Calculated properties

intermetallic Pd2InGa2 in P-3m1 by r2SCAN meta-GGA → EFG tensor eigenvalue Vzz for Pd -3.04 ×10²¹ V/m², EFG asymmetry parameter η at the Pd site 0.00, magnitude of the Pd quadrupole coupling constant 48.5 MHz, highest NQR transition frequency for Pd 14.5 MHz, EFG tensor eigenvalue Vzz for In 23.7 ×10²¹ V/m², EFG asymmetry parameter η at the In site 0.00
KMn2SnBr8 in P-3 by r²SCAN+U+rVV10 shifted to the HSE06 gap → static index of refraction (electronic only) 2.08, high-frequency dielectric constant 4.31, n at 589 nm 1.98, Δn (long-wavelength limit) 0.086, birefringence (λ = 589 nm) 0.582, optical absorption edge at 1 μm⁻¹ (direct transitions only) 1.49 eV
CaPt4Si2 in P42/mnm by r2SCAN meta-GGA → atomic volume 16.4 Å^3/atom
La2Au3In in Fmmm by r2SCAN meta-GGA → interband contribution to ε2 at 3 eV 7.1, interband contribution to ε2 at 5 eV 7.2